Crystal  Symmetry  Case  Functional  Bulk modulus K [GPa]  experiment
Al2O3  P63/mmc  -  LC-ωPBE  242  Al2O3 (trigonal, R-3c): bulk modulus = 251 GPa (polycrystal, 293 K)
KBaAs  F-43m  in the unit cell of KBaSb  r2SCAN  11  -
Ir5Ga3  Cmmm  -  MACE-MPA-0 (machine-learned potential)  262  -
CaSiSeO6  P312  -  SevenNet-l3i5 (machine-learned potential)  120  -
TlInO2  Ima2  -  MACE-MPA-0 (machine-learned potential)  37  -
LaSb2  P4/nmm  -  PBEsol  62  -
BaTiH4  R-3m  -  MACE-MPA-0 (machine-learned potential)  40  -
ZnPb2SnTe4  P2/m  -  MACE-MPA-0 (machine-learned potential)  40  -